Calculated properties

Task: estimate the MEAM (force field) result for the (110) surface of MnCoNi2 (Pmmm) (6.1 Å film) (remark: not the ground state).
Answer: surface energy σ 1.59 J/m2

Task: estimate the DFT-PBE result for an As_P^0 center (site 1 of 2) in monoclinic ordered InP0.4As0.6 (Cm) (30-atom cell, from the pure elements).
Answer: ΔEf -0.04 eV

Task: estimate the DFT-PBEsol result for a V_C^0 center (site 1 of 2) in trigonal W2C (P-31m) (27-atom cell).
Answer: density of electronic states g(E) within roughly 0.4 eV on either side of the Fermi level 0.490 states/eV per atom

Q: What does DFT-r2SCAN give for cubic Ti (Fm-3m)?
A: The density of electronic states g(E) within roughly 0.4 eV on either side of the Fermi level is 1.493 states/eV per atom.

Task: estimate the DFT-r2SCAN result for the (100) face of orthorhombic TiTaSiGe (Pmmn) (3.6 Å film).
Answer: work function Φ 4.03 eV

Q: What does rev-vdW-DF2 give for an In_Ni center in tetragonal Sr2NiMoO6 (I4/m) (1 in 4)?
A: The total magnetic moment per cell is 5.001 Bohr magnetons and the max. atomic spin moment ms is 1.436 Bohr magnetons.

Task: estimate the DFT (LDA) result for the (11-20) face of rhombohedral PbCdSeTe (R3m) (8.5 Å film).
Answer: ⟨dNN⟩ 2.729 Å, slab thickness d between the centres of the outermost atoms 7.278 Å and separation of the closest pair of atoms 2.657 Å

Q: What does DFT-PBEsol give for TiCo5In2N2 (I4/mmm)?
A: The E_form is -0.27 eV/atom.

Task: estimate the WC result for the (110) face of L10 NiPt (9.5 Å film) (remark: doubtful: it includes the strain energy of another functional's geometry).
Answer: surface energy σ 2.56 J/m2

Q: What does DFT-PBEsol give for Bi substituting for Si (site 2 of 2) in HfZrSi2O8 (I-4m2) (1 in 6)?
A: The a-axis lattice constant is 6.614 Å, the lattice parameter c is 6.134 Å, the average bond length at the dopant site (4 nearest neighbors) is 2.054 Å and the volumetric strain based on volume per atom is 3.412 %.

Task: estimate the DFT-PBE result for the (11-20) face of trigonal BaCaGa4P4 (P-3m1) (5.9 Å film).
Answer: ⟨dNN⟩ 2.477 Å, slab thickness d between the centres of the outermost atoms 4.700 Å and separation of the closest pair of atoms 2.299 Å

Task: estimate the r²SCAN+D3(BJ) result for a Sb_Se center (next to 2 Hf and 1 Pt) in monoclinic HfPtS2Se2 (Pm) (1 in 8).
Answer: a-axis lattice constant 6.001 Å, unit cell dimension b 3.617 Å, lattice parameter c 6.063 Å, average bond length at the dopant site (3 nearest neighbors) 2.941 Å and volumetric strain based on volume per atom 0.566 %